Simulation summary

| crystal | system | functional | remark | result |
|---|---|---|---|---|
| clean copper (111) surface | reaction C4H3S* + H2O → thiophene + OH* at a full inhibitor layer of thiophene (bound by thiophene → C4H3S* + ½ H2; 4.7 per nm²), 1.48 nm² cell, gas at 10 Pa | transition-state theory on optB88-vdW//r2SCAN+rVV10 | r2SCAN+rVV10 missed its lab check on layers' densities and losses; a higher saddle may lie on the way; the reference surface relaxed to a lower form; the surface rearranged as it relaxed | log10 of the reverse rate constant in s⁻¹ (250 °C) -1.1; log10 of the reaction probability per collision (250 °C) -9.9 |
| amorphous HfO2 with 6.7 OH per nm² | reaction MoCl5 → MoCl4* + Cl* at a full inhibitor layer of trimethoxy(propyl)silane (bound by Si(nPr)(OMe)3 + H* → SiC5H13O2* + CH4O; 2.5 per nm²), 1.19 nm² cell, gas at 10 Pa | transition-state theory on HSE06-D3(BJ)//r2SCAN+rVV10 | not checked against measurements; a product has no bond to the surface, and might desorb; a surface atom is drawn up, over an unknown barrier; from a constrained structure, not a true saddle; one patch of a glass that a learned potential made; with estimated vibrations | log10 of the reverse rate constant in s⁻¹ (400 °C) -11.3 |
| bare TiN(100) | reaction Ru(EtCp)2 → C14H17Ru* + H* (by C-H scission, on the surface's metal atoms; Ru(EtCp)2 = bis(ethylcyclopentadienyl)ruthenium) at a full inhibitor layer of benzaldehyde (bound by benzaldehyde → benzaldehyde*; 2.2 per nm²), 1.78 nm² cell, gas at 10 Pa | transition-state theory on r2SCAN+rVV10 | not checked against measurements; from a constrained structure, not a true saddle; other bonds change too; with estimated vibrations | log10 of the reverse rate constant in s⁻¹ (250 °C) 10.8 |
| amorphous Al2O3 with 7.2 OH per nm² | reaction O-H* + MoO2(acac)2 → O-MoO2(acac)* + Hacac (MoO2(acac)2 = bis(acetylacetonato)dioxomolybdenum) at a full inhibitor layer of acetylacetone (enol) (bound by Hacac + OH* → C5H7O2* + H2O; 3.6 per nm²), 1.11 nm² cell, gas at 10 Pa | transition-state theory on optB88-vdW//r2SCAN+rVV10 | not checked against measurements; one patch of a glass that a learned potential made; the slab has a lower form; with estimated vibrations | log10 of the reverse rate constant in s⁻¹ (250 °C) -5.4; log10 of the reaction probability per collision (250 °C) -22.1 |
| bare W(110) | reaction MoO2Cl2 → MoO2Cl2* (between the inhibitors) at a full inhibitor layer of butanethiol (bound by BuSH → C4H9S* + ½ H2; 6.1 per nm²), less one molecule per cell,, 1.48 nm² cell, gas at 10 Pa | transition-state theory on optB88-vdW//r2SCAN+rVV10 | not checked against measurements; from a constrained structure, not a true saddle; the inhibitors move aside, over an unknown barrier; the reference layer relaxed to a lower form; the top may be a constrained point on the way into the layer; with estimated vibrations | log10 of the reverse rate constant in s⁻¹ (400 °C) -11.4; log10 of the reaction probability per collision (400 °C) -0.2 |
| clean molybdenum (110) surface | reaction Ru(acac)2(CO)2 → C12H13O6Ru* + H* (by C-H scission; Ru(acac)2(CO)2 = bis(acetylacetonato)dicarbonylruthenium), 1.54 nm² cell, gas at 10 Pa | transition-state theory on r2SCAN+rVV10 | this method missed its lab check on sticking probabilities; a lower path may exist; with estimated vibrations | log10 of the reverse rate constant in s⁻¹ (250 °C) -2.8; log10 of the reaction probability per collision (250 °C) 0.0 |
| bare Ru(0001) | reaction [C2H2O2]H* + RuO4 → [C2H2O2]ORuO2(OH)* at a full inhibitor layer of acetic acid (bound by AcOH → C2H3O2* + ½ H2; 7.6 per nm²), 1.57 nm² cell, gas at 10 Pa | transition-state theory on r2SCAN+rVV10 | not checked against measurements; each molecule is taken to wait as the bound ion; from a constrained structure, not a true saddle; with estimated vibrations | log10 of the reverse rate constant in s⁻¹ (250 °C) -0.4 |
| adsorbate-free (111) surface of CoSi2 whose outermost trilayer is Si-Co-Si | reaction MoO2Cl2 → MoO2Cl* + Cl* at a full inhibitor layer of (dimethylamino)trimethylsilane (bound by SiMe3(NMe2) → SiC5H14N* + H*; 2.7 per nm²), less one molecule per cell,, 1.10 nm² cell, gas at 10 Pa | transition-state theory on r2SCAN+rVV10 | not checked against measurements; from a constrained structure, not a true saddle; with estimated vibrations | log10 of the reverse rate constant in s⁻¹ (400 °C) 10.0; log10 of the forward rate per site in s⁻¹, ignoring the reverse reaction (400 °C) 4.2 |